Simulation summary

[r²SCAN on r²SCAN+rVV10 geometries] bare Mo(110), surface Mo atom (bonded to 10 Mo, and to Si of the adsorbate; 0.1 Å above the adsorbate-free surface's top heavy atom) beside reacted SiI4 (split into Si (on Mo) and 4 × I (on Mo)), coverage 0.89 per nm² (remark: other products may be lower): ground-state QTAIM charge of Mo = 0.13 e, Mo Bader charge (core-hole state, incl. hole charge) = -0.32 e